{"formula": "PbBi6O4(PO4)4", "sg": "P-1", "case": "free holes", "xc": "r2SCAN + SOC", "Seebeck coefficient at 600 K (doping 1e+18 per cm³) [μV/K]": 744, "Seebeck coefficient at 600 K (doping 1e+19 per cm³) [μV/K]": 545, "Seebeck coefficient at 600 K (doping 1e+20 per cm³) [μV/K]": 348, "Seebeck coefficient at 600 K (doping 1e+21 per cm³) [μV/K]": 155}
{"formula": "BaSi2P2", "sg": "P4_2mc", "case": "free holes", "xc": "HSE06 + SOC", "Seebeck coefficient at 600 K (doping 1e+18 per cm³) [μV/K]": 437, "Seebeck coefficient at 600 K (doping 1e+19 per cm³) [μV/K]": 245, "Seebeck coefficient at 600 K (doping 1e+20 per cm³) [μV/K]": 93}
{"formula": "Ba2AgSi3", "sg": "Fddd", "case": "free holes", "xc": "r2SCAN + SOC", "remark": "The undoped crystal's own electrons and holes change the coefficient by 10 μV/K or more up to 10¹⁹ per cm³ at 300 K, up to 10²⁰ at 600 K and up to 10²¹ at 900 K, and the second set's often at heavier doping and lower temperature too. Those values, of which some even have their sign reversed, hang on the gap, and on giving electrons and holes the same relaxation time. r2SCAN usually makes a gap too narrow. HSE06 gives these bands a gap of 0.17 eV", "Seebeck coefficient at 600 K (doping 1e+18 per cm³) [μV/K]": -51, "Seebeck coefficient at 600 K (doping 1e+19 per cm³) [μV/K]": -39, "Seebeck coefficient at 600 K (doping 1e+20 per cm³) [μV/K]": 73, "Seebeck coefficient at 600 K (doping 1e+21 per cm³) [μV/K]": 90}
{"formula": "α-Ce(SO4)2·4H2O", "case": "free holes", "xc": "HSE06 + SOC", "remark": "The holes are so heavy that they may hop rather than move in bands, which the calculation assumes", "Seebeck coefficient at 600 K (doping 1e+18 per cm³) [μV/K]": 827, "Seebeck coefficient at 600 K (doping 1e+19 per cm³) [μV/K]": 629, "Seebeck coefficient at 600 K (doping 1e+20 per cm³) [μV/K]": 430, "Seebeck coefficient at 600 K (doping 1e+21 per cm³) [μV/K]": 232}
{"formula": "LaScO2S", "sg": "P4mm", "case": "free holes", "xc": "HSE06 + SOC", "Seebeck coefficient at 600 K (doping 1e+18 per cm³) [μV/K]": 648, "Seebeck coefficient at 600 K (doping 1e+19 per cm³) [μV/K]": 451, "Seebeck coefficient at 600 K (doping 1e+20 per cm³) [μV/K]": 264, "Seebeck coefficient at 600 K (doping 1e+21 per cm³) [μV/K]": 122}
{"formula": "BaTeO4", "sg": "P2_1/c", "case": "free holes", "xc": "HSE06 + SOC", "Seebeck coefficient at 600 K (doping 1e+18 per cm³) [μV/K]": 767, "Seebeck coefficient at 600 K (doping 1e+19 per cm³) [μV/K]": 569, "Seebeck coefficient at 600 K (doping 1e+20 per cm³) [μV/K]": 373, "Seebeck coefficient at 600 K (doping 1e+21 per cm³) [μV/K]": 194}
{"formula": "CsSbF6", "sg": "R-3", "case": "free holes", "xc": "HSE06 + SOC", "remark": "The holes are so heavy that they may hop rather than move in bands, which the calculation assumes", "Seebeck coefficient at 600 K (doping 1e+18 per cm³) [μV/K]": 901, "Seebeck coefficient at 600 K (doping 1e+19 per cm³) [μV/K]": 703, "Seebeck coefficient at 600 K (doping 1e+20 per cm³) [μV/K]": 505, "Seebeck coefficient at 600 K (doping 1e+21 per cm³) [μV/K]": 306}
{"formula": "rhombohedral LaGaO3", "sg": "R-3c", "case": "electrons", "xc": "r2SCAN + SOC", "Seebeck coefficient at 600 K (doping 1e+18 per cm³) [μV/K]": -492, "Seebeck coefficient at 600 K (doping 1e+19 per cm³) [μV/K]": -296, "Seebeck coefficient at 600 K (doping 1e+20 per cm³) [μV/K]": -123, "Seebeck coefficient at 600 K (doping 1e+21 per cm³) [μV/K]": -41}
{"formula": "BaSr2Ti2O7", "sg": "I4/mmm", "case": "free holes", "xc": "HSE06 + SOC", "Seebeck coefficient at 600 K (doping 1e+18 per cm³) [μV/K]": 764, "Seebeck coefficient at 600 K (doping 1e+19 per cm³) [μV/K]": 567, "Seebeck coefficient at 600 K (doping 1e+20 per cm³) [μV/K]": 373, "Seebeck coefficient at 600 K (doping 1e+21 per cm³) [μV/K]": 206}
{"formula": "MgZn2O3", "sg": "Cc", "case": "free holes", "xc": "HSE06 + SOC", "Seebeck coefficient at 600 K (doping 1e+18 per cm³) [μV/K]": 793, "Seebeck coefficient at 600 K (doping 1e+19 per cm³) [μV/K]": 595, "Seebeck coefficient at 600 K (doping 1e+20 per cm³) [μV/K]": 398, "Seebeck coefficient at 600 K (doping 1e+21 per cm³) [μV/K]": 209}
{"formula": "La3ReO8", "sg": "Cmcm", "case": "electrons", "xc": "HSE06 + SOC", "Seebeck coefficient at 600 K (doping 1e+18 per cm³) [μV/K]": -732, "Seebeck coefficient at 600 K (doping 1e+19 per cm³) [μV/K]": -534, "Seebeck coefficient at 600 K (doping 1e+20 per cm³) [μV/K]": -335, "Seebeck coefficient at 600 K (doping 1e+21 per cm³) [μV/K]": -139}
{"formula": "AuScSnTe3", "sg": "P2_1/m", "case": "CB electrons", "xc": "HSE06 + SOC", "Seebeck coefficient at 600 K (doping 1e+18 per cm³) [μV/K]": -361, "Seebeck coefficient at 600 K (doping 1e+19 per cm³) [μV/K]": -409, "Seebeck coefficient at 600 K (doping 1e+20 per cm³) [μV/K]": -231, "Seebeck coefficient at 600 K (doping 1e+21 per cm³) [μV/K]": -91}